[r2SCAN] interstitial H in amorphous In-Ga-Zn oxide (In:Ga:Zn = 1:1:2), charge -1, with H bonded to Zn at 1.72 Å, In at 1.94 Å, and 2.75 Å from the nearest O (remark: a learned potential made the glass; this method's wavenumbers just missed their lab check): highest H vibrational frequency in the harmonic approximation = 1457 cm^-1, Bader net charge on hydrogen = -0.45 e
[r2SCAN] hydrogen interstitial (H_i) in a-InGaZnO4 quenched at a rate of 3 K/ps, charge state -1, H bonded to two Zn atoms (1.62 and 1.69 Å), closest O 2.44 Å away from H (remark: a learned potential made the glass; this method's wavenumbers just missed their lab check): highest H vibrational frequency in the harmonic approximation = 1575 cm^-1, Bader net charge on hydrogen = -0.41 e
[r2SCAN] H interstitial in an amorphous In-Ga mixed oxide (In:Ga = 1:2 by moles of metal), H attached to Ga at a distance of 1.52 Å, q = -1, no O closer to H than the one at 2.38 Å (remark: a learned potential made the glass; this method's wavenumbers just missed their lab check): highest H vibrational frequency in the harmonic approximation = 2102 cm^-1, Bader net charge on hydrogen = -0.35 e
[r2SCAN] an O vacancy holding one H in amorphous In-Ga-Zn oxide (In:Ga:Zn = 4:2:3), charge +1, with H bonded to Ga at 1.64 Å, In at 1.92 Å, and 2.66 Å from the nearest O (remark: a learned potential made the glass; this method's wavenumbers just missed their lab check): highest H vibrational frequency in the harmonic approximation = 1677 cm^-1, Bader net charge on hydrogen = -0.45 e
[r2SCAN] V_O filled by one H in amorphous In-Zn-O, In:Zn = 1:1, charge state -1, H bonded to two Zn atoms (1.58 and 1.88 Å), closest O 2.79 Å away from H (remark: a learned potential made the glass; this method's wavenumbers just missed their lab check): highest H vibrational frequency in the harmonic approximation = 1690 cm^-1, Bader net charge on hydrogen = -0.40 e
[r2SCAN] V_OH defect (one H inside an O vacancy) in a-In-Ga-Zn-O with In:Ga:Zn = 2:1:3, one H–Ga bond (1.67 Å) and one H–Zn bond (1.73 Å), first O neighbour of H at 2.69 Å, defect in the -1 charge state (remark: a learned potential made the glass; this method's wavenumbers just missed their lab check): highest H vibrational frequency in the harmonic approximation = 1540 cm^-1, Bader net charge on hydrogen = -0.46 e
[r2SCAN] V_O filled by one H in amorphous In-Zn-O, In:Zn = 1:3, charge state -1, H bonded to two Zn atoms (1.58 and 2.07 Å), closest O 2.47 Å away from H (remark: a learned potential made the glass; this method's wavenumbers just missed their lab check): highest H vibrational frequency in the harmonic approximation = 1674 cm^-1, Bader net charge on hydrogen = -0.42 e
[r2SCAN] interstitial H in amorphous Ga-Zn oxide (Ga:Zn = 1:2), charge -1, with H bonded to Zn at 1.64 Å, Zn at 1.66 Å, and 2.58 Å from the nearest O (remark: a learned potential made the glass; this method's wavenumbers just missed their lab check): highest H vibrational frequency in the harmonic approximation = 1796 cm^-1, Bader net charge on hydrogen = -0.46 e
[r2SCAN] V_O filled by one H in amorphous In-Ga-O, In:Ga = 2:1, +1 charge state, H coordinated to one Ga (1.75 Å) and two In (2.02, 2.17 Å), nearest O 2.45 Å from H (remark: a learned potential made the glass; this method's wavenumbers just missed their lab check): highest H vibrational frequency in the harmonic approximation = 1295 cm^-1, Bader net charge on hydrogen = -0.50 e
[r2SCAN] an O vacancy holding one H in amorphous In-Ga oxide (In:Ga = 1:5), charge +1, with H bonded to Ga at 1.59 Å, Ga at 1.96 Å, and 2.20 Å from the nearest O (remark: a learned potential made the glass; this method's wavenumbers just missed their lab check): highest H vibrational frequency in the harmonic approximation = 1866 cm^-1, Bader net charge on hydrogen = -0.47 e
[r2SCAN] hydrogen interstitial defect in amorphous In-Ga-Zn oxide of metal composition In:Ga:Zn = 10:1:1, -1 charge state, H coordinated to one Zn (1.82 Å) and two In (1.97, 2.11 Å), nearest O 2.44 Å from H (remark: a learned potential made the glass; this method's wavenumbers just missed their lab check): highest H vibrational frequency in the harmonic approximation = 1395 cm^-1, Bader net charge on hydrogen = -0.50 e
[r2SCAN] V_OH defect (one H inside an O vacancy) in a-In-Ga-Zn-O with In:Ga:Zn = 5:1:6, +1 charge state, H coordinated to one Zn (1.69 Å) and two In (2.08, 2.15 Å), nearest O 2.64 Å from H (remark: a learned potential made the glass; this method's wavenumbers just missed their lab check): highest H vibrational frequency in the harmonic approximation = 1355 cm^-1, Bader net charge on hydrogen = -0.48 e
[r2SCAN] hydrogen interstitial defect in amorphous In-Ga-Zn oxide of metal composition In:Ga:Zn = 3:1:1, one H–Zn bond (1.68 Å) and one H–In bond (1.94 Å), first O neighbour of H at 2.19 Å, defect in the -1 charge state (remark: a learned potential made the glass; this method's wavenumbers just missed their lab check): highest H vibrational frequency in the harmonic approximation = 1309 cm^-1, Bader net charge on hydrogen = -0.43 e
[r2SCAN] V_O filled by one H in amorphous In-Ga-O, In:Ga = 1:1, H attached to Ga at a distance of 1.57 Å, q = +1, no O closer to H than the one at 2.66 Å (remark: a learned potential made the glass; this method's wavenumbers just missed their lab check): highest H vibrational frequency in the harmonic approximation = 1825 cm^-1, Bader net charge on hydrogen = -0.40 e
[r2SCAN] interstitial H in amorphous In-Ga-Zn oxide (In:Ga:Zn = 5:1:3), charge -1, with H bonded to In at 1.81 Å, In at 1.90 Å, and 2.51 Å from the nearest O (remark: a learned potential made the glass; this method's wavenumbers just missed their lab check): highest H vibrational frequency in the harmonic approximation = 1733 cm^-1, Bader net charge on hydrogen = -0.44 e
[r2SCAN] interstitial H in amorphous In-Ga-Zn oxide (In:Ga:Zn = 2:1:2), charge -1, with H bonded to Zn at 1.79 Å, In at 1.83 Å, and 2.50 Å from the nearest O (remark: a learned potential made the glass; this method's wavenumbers just missed their lab check): highest H vibrational frequency in the harmonic approximation = 1645 cm^-1, Bader net charge on hydrogen = -0.46 e